First-principles data

HgCd2O3 (R-3m) by HSE06 + spin-orbit coupling → undoped Seebeck coefficient with scattering by density of states (900 K) -699 μV/K
CuPtAsS2 (Cmc21) by r²SCAN + spin-orbit coupling (remark: The undoped crystal's own electrons and holes change the coefficient by 10 μV/K or more up to 10²⁰ per cm³ at 300 K, up to 10²⁰ at 600 K and up to 10²¹ at 900 K, and the second set's often at heavier doping and lower temperature too. Those values, of which some even have their sign reversed, hang on the overlap, and on giving electrons and holes the same relaxation time. r2SCAN can close a real gap. HSE06 gives these bands a gap of 0.43 eV) → undoped Seebeck coefficient with scattering by density of states (300 K) 7 μV/K, undoped Seebeck coefficient with scattering by density of states (600 K) 18 μV/K, undoped Seebeck coefficient with scattering by density of states (900 K) 14 μV/K